First-principles data

cubic YNi₄Au₃O₁₂ [Im-3, no. 204] by r²SCAN => average spin moment per Ni atom including induced moments 1 μ_B
tetragonal W₂CoRh [P4/mmm, no. 123] by r²SCAN => average spin moment per Co atom including induced moments 1.25 μ_B
trigonal RbMnIO₆ [P312, no. 149] by r²SCAN => average spin moment per Mn atom including induced moments 3 μ_B
cubic Y₃Al [Pm-3m, no. 221] by r²SCAN => average spin moment per Y atom including induced moments 0.47 μ_B